DFT results

Pd2Au3Sn2 in C2/m, (010) surface, 8.7 Å film by v2-sregTM (remark: doubtful) -> average DOS within approximately ±0.2 eV of the Fermi level 0.369 states/eV per atom
Ca4ZnAl in P4/mmm, (110) surface, 5.2 Å film by WC (remark: doubtful) -> average DOS within approximately ±0.2 eV of the Fermi level 0.923 states/eV per atom
rhombohedral AgPt₂Sc₄ in R3̄m, no. 166 by r2SCAN meta-GGA -> average DOS within approximately ±0.2 eV of the Fermi level 0.710 states/eV per atom
hexagonal AlCu₂Ca in P6₃/mmc, no. 194, (101̄0) surface, 7.3 Å film by DFT-LDA -> average DOS within approximately ±0.2 eV of the Fermi level 0.572 states/eV per atom